Simulation summary

Formula  Space group  System  Method  Remark  Result  expt.
L12 LaSn3  Pm-3m  -  r²SCAN  -  length of lattice vector a 4.801 angstrom  a = 4.77 Å (L1_2)
rutile TiO2 codoped with 1 Ca_Ti and 2 Ta_Ti per 8 f.u.  -  stress-free Cm structure, most stable atomic arrangement found, ideal rutile cell setting (a ≤ b)  r2SCAN+rVV10  not checked against measurements  length of lattice vector a 4.700 angstrom; lattice constant b 4.700 angstrom; lattice constant c 3.053 angstrom; cell volume divided by the number of formula units 33.70 Å³; largest departure of a unit-cell angle from 90° 1.5 °  -
zinc blende Al0.67Sc0.33N doped with 12.5% La on the cation sites  -  unstressed, disorder represented by a single Al26Sc16La6N48 quasirandom cell  PBEsol  not checked against measurements  unit-cell dimension a 4.666 angstrom  -
polar orthorhombic (Pca21) ZrO2 with Bi on 6.25% of the cation sites and compensating vacancies on 1.56% of the O sites  -  stress-free, one quasi-random Zr30Bi2O63 cell  r2SCAN+rVV10  not checked against measurements  unit-cell dimension a 5.303 angstrom; b 5.076 angstrom; c 5.115 angstrom  -